DFT results

Crystal, Symmetry, Functional, Remark, Highest phonon wavenumber at q = 0 (without LO–TO splitting) [cm⁻¹]
Co2Pt6Ni, Fmmm, EAM (force field), without LO-TO splitting, 236
Pt7Ag4, #12, PET-OMAD-S (machine-learned potential), without LO-TO splitting, 197